DFT results

interstitial H at the Σ5 (210)[001] STGB in L1_2-ordered Al₃Sc, Γ = 1/1.12 atoms/nm² | DFT-PBEsol (remark: not checked against measurements) | effect of solute on work of separation, per solute atom, Rice-Wang (positive = cohesion-enhancing, negative = embrittling), ground-state solute site on either fracture surface -0.56 eV
N at the Σ13 symmetric tilt grain boundary of fcc Cu with boundary plane (431) and tilt axis [-111], Γ = 1/0.98 atoms/nm² | DFT (r2SCAN) (remark: only its sign was checked against measurements) | Rice-Wang change in cleavage work per impurity atom (negative when embrittling), impurity left in place on cleavage -0.14 eV | ΔW_sep (solute at its as-cleaved surface site) -0.02 J/m2
Ni solute at the (10-12)[1-210] symmetrical tilt grain boundary in hcp Ru, Γ = 1/0.69 atoms/nm² | DFT (r2SCAN) (remark: only its sign was checked against measurements) | Rice-Wang change in cleavage work per impurity atom (negative when embrittling), impurity left in place on cleavage 0.13 eV | ΔW_sep (solute at its as-cleaved surface site) 0.03 J/m2
Th at the coincidence heterointerface of Ir(111) on Si-terminated 3C-SiC(111), interfacial solute density of one atom per 0.77 nm², 4:3 surface cells in coincidence at 30°, SiC side strained by 1.9% and 1.9% | DFT-PBEsol (remark: the same calculation in r2SCAN missed its lab check; an idealized interface, with no sites tried inside the SiC; the conductor would break within itself first; includes a transfer of charge that parted faces wouldn't have) | Rice-Wang embrittlement energy per solute atom, signed negative for embrittlers and positive for cohesion enhancers, solute ending up on the SiC fracture surface 0.16 eV
Zn in the Σ5 (001) twist grain boundary of BCC Mo, Γ = 1/0.99 atoms/nm² | DFT (r2SCAN) (remark: only its sign was checked against measurements) | effect of solute on work of separation, per solute atom, Rice-Wang (positive = cohesion-enhancing, negative = embrittling), ground-state solute site on either fracture surface -1.13 eV | segregation-induced change in ideal work of fracture per unit area, solute at its most stable site on either fracture surface -0.18 J/m2
interstitial H at the coincidence interface of tetragonal MoSi2(110) with TiN(001), interfacial solute density of one atom per 1.06 nm², 6:12 surface cells in coincidence at 1.7°, TiN side strained by 2.7% and -3.8% | DFT (r2SCAN) (remark: this method missed its lab check; an idealized interface, with no sites tried inside the TiN) | Rice-Wang embrittlement energy per solute atom, signed negative for embrittlers and positive for cohesion enhancers, solute ending up on the TiN fracture surface 0.03 eV | areal change in work of separation caused by the solute (negative if embrittling), solute on the TiN fracture surface 0.00 J/m2
F at the Ir/α-Al₂O₃ coincidence phase boundary, (111) plane of Ir against the Al-terminated (0001) plane of α-Al₂O₃, interfacial solute density of one atom per 0.77 nm², 3:1 surface cells in coincidence at 30°, Al₂O₃ side strained by -1.1% and -1.1% | RPBE (remark: the same calculation in r2SCAN missed its lab check; an idealized interface, with no sites tried inside the Al2O3; the cell's two interfaces act on each other across the thin layer) | Rice-Wang change in work of separation per solute atom, solute on the Ir fracture surface (negative if embrittling) -2.18 eV
Ti substituting for Al at the (211) twin boundary in θ-CuAl2, one solute atom per 0.74 nm² | DFT (r2SCAN) (remark: not checked against measurements) | effect of solute on work of separation, per solute atom, Rice-Wang (positive = cohesion-enhancing, negative = embrittling), ground-state solute site on either fracture surface 0.55 eV | segregation-induced change in ideal work of fracture per unit area, solute at its most stable site on either fracture surface 0.12 J/m2 | FS segregation energy of the solute from a substitutional site in bulk CuAl₂, minimum-energy site on either fracture surface (negative = bound) -0.02 eV